Computed values

Sr2GeTe2S2 (space group P21/m), at 300 K
functional: r²SCAN+rVV10
frequency at which the normalised accumulated lattice thermal conductivity for 100 nm crystallites reaches 50%: 38 cm-1
frequency at which the normalised accumulated lattice thermal conductivity for 100 nm crystallites reaches 90%: 128 cm-1

NH4Be2(BO3)F2 (space group R3)
functional: r²SCAN+rVV10 and r²SCAN
centre wavenumber of the strongest Raman band: 3298 cm-1
area percentage of the strongest Raman peak: 28
Raman scattering efficiency of the most intense mode: 27 ×10⁻⁹ per cm per sr
summed Raman efficiency ΣS_i (all peaks): 96 ×10⁻⁹ per cm per sr
mean optical dielectric constant: 2.23

Sr₂CaPtO₆ (space group P2₁/c), at 300 K
functional: r²SCAN
phononic part of the thermal conductivity for heat flow along the crystallographic a axis: 2.3 W/(m K)
lattice thermal conductivity along [010]: 2.4 W/(m K)
κL along c: 2.6 W/(m K)

YBO₂Se (space group Cmc2₁)
functional: r²SCAN
largest longitudinal piezoelectric stress constant: 0.15 C/m2
maximum longitudinal piezoelectric strain coefficient: 0.8 pC/N
maximum piezoelectric strain constant in shear: 1.0 pC/N
hydrostatic d coefficient magnitude: 0.7 pC/N
piezoelectric voltage constant g33 maximized over crystal orientation: 8.4 mV m/N
highest thickness coupling coefficient k_t²: 0.1 %

RbLaSe₂ (space group R3̄m), at 300 K
functional: r²SCAN+rVV10
phononic part of the thermal conductivity for heat flow along the crystallographic a axis: 3.7 W/(m K)
lattice thermal conductivity along [010]: 3.7 W/(m K)
κL along c: 1.9 W/(m K)

TaSb₃O₈ (space group Pc)
functional: r²SCAN
remark: signs depend on the cell's orientation
ionic contribution to the electro-optic coefficient r23: -3.66 pm/V
ionic contribution to the electro-optic coefficient r13: 3.46 pm/V
ionic contribution to the electro-optic coefficient r53: 3.08 pm/V
ionic contribution to the electro-optic coefficient r42: -2.25 pm/V
ionic contribution to the electro-optic coefficient r51: 1.63 pm/V
ionic contribution to the electro-optic coefficient r62: 1.03 pm/V

Y3Ga5SiO14 (space group P3)
functional: HSE06
electronic contribution to the dielectric constant: 3.45
index of refraction: 1.86
linear birefringence: 0.027
R (below Eg): 0.090
electronic polarisability: 29.3 Å³ per formula unit

CaMo₂O₄ (space group Pmmn), at 600 K
functional: r²SCAN+U
frequency at which the normalised accumulated lattice thermal conductivity for 100 nm crystallites reaches 50%: 83 cm-1
frequency at which the normalised accumulated lattice thermal conductivity for 100 nm crystallites reaches 90%: 193 cm-1

HfSi₂O₆ (space group C2/c)
functional: r²SCAN
vibrational free energy F_vib at T = 50 K: 92 meV atom⁻¹
vibrational free energy F_vib at T = 100 K: 91 meV atom⁻¹
vibrational free energy F_vib at T = 200 K: 84 meV atom⁻¹
vibrational free energy F_vib at T = 298 K: 72 meV atom⁻¹
vibrational free energy F_vib at T = 600 K: 1 meV atom⁻¹
vibrational free energy F_vib at T = 1000 K: -143 meV atom⁻¹

Re₂O₅(SO₄)₂ (space group Pba2)
functional: r²SCAN and r²SCAN+rVV10
refractive index for light polarized along the a axis: 1.810
n (E ∥ b): 1.874
refractive index for light polarized along the c axis: 1.685

Sr₅Sn₂As₆ (space group Pbam)
functional: r²SCAN+rVV10
one-dimensional rms displacement of Sr atoms at 298 K: 0.104 Å
one-dimensional rms displacement of Sn atoms at 298 K: 0.094 Å
one-dimensional rms displacement of As atoms at 298 K: 0.099 Å

double perovskite Nd₂MgTiO₆, at 600 K
functional: r²SCAN
phononic part of the thermal conductivity for heat flow along the crystallographic a axis: 3.1 W/(m K)
lattice thermal conductivity along [010]: 2.6 W/(m K)
κL along c: 3.2 W/(m K)